Computed values

GGA-PBEsol gives B19 PtTi [#51] a density of states within about 0.2 eV of the Fermi energy of 0.985 states/eV per atom and an average Fermi velocity of 3.419 10⁵ m/s.
GGA-PBEsol gives the (010) surface of B2FeNi [#11] (9.1 Å thick film) (remark: doubtful) a density of states within about 0.2 eV of the Fermi energy of 0.452 states/eV per atom.
GGA-PBE predicts that fluorite-type CoSi2 has a density of states within about 0.2 eV of the Fermi energy of 0.354 states/eV per atom and an average Fermi velocity of 7.290 10⁵ m/s.
GGA-PBE gives the (100) surface of C54 TiGe2 [Fddd] (6.3 Å film) a density of states within about 0.2 eV of the Fermi energy of 0.912 states/eV per atom.
PBE+rVV10L gives tetragonal Ge2Mo a density of states within about 0.2 eV of the Fermi energy of 0.222 states/eV per atom and an average Fermi velocity of 3.968 10⁵ m/s.
GGA-PBE predicts that the (110) surface of CdMgScSr [#99] (7.8 Å thick film) has a density of states within about 0.2 eV of the Fermi energy of 1.195 states/eV per atom.
DFT-LDA predicts that the (100) surface of ordered Zr0.5Ti0.5Si [#31] (7.4 Å thick film) has a density of states within about 0.2 eV of the Fermi energy of 0.630 states/eV per atom.
GGA-PBEsol gives the (001) surface of Al2Ti [#63] (9.4 Å thick film) a density of states within about 0.2 eV of the Fermi energy of 0.807 states/eV per atom.
GGA-PBE predicts that the (001) surface of monoclinic CoSb2 (8.8 Å thick film) has a density of states within about 0.2 eV of the Fermi energy of 0.835 states/eV per atom.
GGA-PBE predicts that a (010) thin film of GaLi2 (~9 Å thick, outermost Li replaced by Zn) has a density of states within about 0.2 eV of the Fermi energy of 0.425 states/eV per atom.
r²SCAN predicts that AgAu3In [#156] has a density of states within about 0.2 eV of the Fermi energy of 0.315 states/eV per atom.
GGA-PBEsol gives Co2NiSi6 [P-3m1] a density of states within about 0.2 eV of the Fermi energy of 0.222 states/eV per atom.